Calculated properties

oxygen vacancy with added fluorine near the interface between Si₄O₅N₂ and (001) silicon, 4.7 Å deep in a-Si₄O₅N₂, measured from interface 1 / r2SCAN (remark: one site in one model; one charge is only metastable; its depth differs with its charge; the same calculation in HSE06 missed its lab check) / (0/-1) charge transition level above the Si VBM 1.27 eV
In replacing one Si atom near the interface of the HfO₂/Si(001) stack after H addition, depth 3.0 Å in the Si, upper (001) face against HfO₂, interface 1 / HSE06 (remark: one site in one model; its depth differs with its charge; this method missed its lab check) / (+1/0) charge transition level above the Si VBM 0.22 eV